According to DFT-LDA, Zr4Ga2BC (P2/m) (remark: doubtful: it includes the strain energy of another functional's geometry) has a mixing energy relative to Zr2GaC and Zr2GaB in the R-3m structure of 4.606 meV atom⁻¹.